DFT results

thortveitite-type Mg2P2O7 by DSH → calculated Eg 9.76 eV
MgCa2Si2S7 (space group #113) by HSE → calculated Eg 4.15 eV
Sb3GaPAs3 (space group Cm), on the lattice of In3GaPAs3 by HSE → calculated Eg 0.00 eV
GaNaTe2 (space group #115), same cell size and shape as AgGaTe2 by B1WC → calculated Eg 1.36 eV